First-principles data

Formula & Symmetry & Case & Functional & Remark & Result \\
\hline
Pd2AgZn & Fm-3m, cubic & substitutional Co on the Pd site (CoPd), 1 out of 16 & DFT (r2SCAN) & doubtful: the run may have ended in a false, metastable or unconverged electronic or spin state & average distance from the dopant site to its 8 nearest neighbors 2.663 Å; relative change in mean atomic volume -0.583 % \\
Fe3Ge & Fm-3m, cubic & substitutional Pt on the Fe site (PtFe) (next to 8 Fe), Pt doping level: 16.7% & DFT-PBEsol & - & average distance from the dopant site to its 8 nearest neighbors 2.613 Å; relative change in mean atomic volume 9.374 % \\
MnP-type palladium monosilicide & - & substitutional In on the Si site (InSi), 1 out of 16 & DFT (r2SCAN) & - & average distance from the dopant site to its 8 nearest neighbors 2.719 Å; relative change in mean atomic volume 1.771 % \\
D03 triiron silicide & - & substitutional Pd on the Fe site (PdFe) (next to 8 Fe), Pd doping level: 16.7% & DFT-PBEsol & - & average distance from the dopant site to its 8 nearest neighbors 2.558 Å; relative change in mean atomic volume 8.915 % \\
Pd2NiZn & Fm-3m, cubic & substitutional Pt on the Pd site (PtPd), 1 out of 16 & DFT (r2SCAN) & - & average distance from the dopant site to its 8 nearest neighbors 2.595 Å \\
ScPSe & P4/nmm & As substituting for P, 6.25% As & DFT-PBEsol & doubtful: differences from other cells or methods may come from unequal k-meshes, smearings or other settings & average distance from the dopant site to its 8 nearest neighbors 2.702 Å \\
indium(III) antimonide-IV & Cmcm, orthorhombic & substitutional W on the In site (WIn) (site 1 of 2), 1 out of 12 & DFT-PBEsol & doubtful: the cells may differ in a second way, such as a distortion that only some of them made, so their differences needn't come from the stated change & average distance from the dopant site to its 8 nearest neighbors 2.907 Å; relative change in mean atomic volume -2.748 % \\
La2SbTe3 & P4/nmm, tetragonal & substitutional P on the Te site (PTe) (site 1 of 3), P doping level: 8.33% & DFT (r2SCAN) & doubtful: the cell's symmetry or starting geometry may have kept it from a lower structure & average distance from the dopant site to its 8 nearest neighbors 3.229 Å \\
CdSnGe2O7 & Imma & Cu substituting for Cd, 1 in 4 & hybrid DFT (HSE06) & doubtful: the cell's symmetry or starting geometry may have kept it from a lower structure & average distance from the dopant site to its 8 nearest neighbors 2.332 Å \\
tetragonal PTO & P4mm, tetragonal & substitutional Ir on the Pb site (IrPb), 1 out of 8 & DFT (r2SCAN) & doubtful: the result may have an error that comes from the set-up or the analysis & average distance from the dopant site to its 8 nearest neighbors 2.430 Å \\
MgSiO3 post-perovskite & Cmcm & Re substituting for Mg, 25% Re & hybrid DFT (HSE06) & doubtful: the result may have an error that comes from the set-up or the analysis & average distance from the dopant site to its 8 nearest neighbors 2.302 Å \\
ZrS3 & P21/m & Pb substituting for Zr, 1 in 8 & r2SCAN+D3(BJ) & - & average distance from the dopant site to its 8 nearest neighbors 2.979 Å; relative change in mean atomic volume 4.949 % \\
Rb2HgGeSe4 & I-4, tetragonal & substitutional Ra on the Rb site (RaRb) (8-fold site), 1 out of 8 & DFT-PBEsol & - & average distance from the dopant site to its 8 nearest neighbors 3.548 Å; relative change in mean atomic volume 0.124 % \\
Sc5PtAu4 & P4/mmm, tetragonal & substitutional Ti on the Sc site (TiSc) (site 2 of 3), 1 out of 20 & DFT (r2SCAN) & - & average distance from the dopant site to its 8 nearest neighbors 2.808 Å; relative change in mean atomic volume -0.579 % \\
c-Zr3N4 & I-43d & Pt substituting for Zr, 1 in 12 & DFT (r2SCAN) & doubtful: the result may have an error that comes from the set-up or the analysis & average distance from the dopant site to its 8 nearest neighbors 2.346 Å \\
Cr6MnFe & P4/mmm & Ni substituting for Fe, 1 in 4 & DFT (r2SCAN) & doubtful & average distance from the dopant site to its 8 nearest neighbors 2.573 Å \\